Calculated properties

TaAu (P4/mmm) by HSE06 → enthalpy of formation -0.02 eV per atom
Ba3Si2Ge2 (Immm) by HSE06 → enthalpy of formation -0.52 eV per atom
WNb3C2N2 (P3m1) by RPA@r2SCAN → enthalpy of formation -0.68 eV per atom
TiCr2MnO8 (Cm) by PBEsol → enthalpy of formation -2.13 eV per atom
MgLaYO4 (Aem2) by r2SCAN → enthalpy of formation -3.52 eV per atom
Mg4HfZrFe2Rh8 (I4/mmm) by MS-B86bl (remark: doubtful: it includes the strain energy of another functional's geometry) → enthalpy of formation -0.59 eV per atom
PdGeSi (P4/nmm) by LDA (remark: doubtful: it includes the strain energy of another functional's geometry) → enthalpy of formation -0.18 eV per atom
ZrTiC2 (P-3m1) by r2SCAN → enthalpy of formation -0.99 eV per atom
InB5N4P2 (P-6m2) by MS-B86bl (remark: doubtful: it includes the strain energy of another functional's geometry) → enthalpy of formation 0.72 eV per atom
Ca2Pd2Ag (C2/c) by MACE-MPA-0 (machine-learned potential) → enthalpy of formation -0.60 eV per atom
LuCu2Al3 (P6/mmm) by r2SCAN → enthalpy of formation -0.44 eV per atom
Hf5Ga2N3 (R-3m) by PBEsol → enthalpy of formation -1.41 eV per atom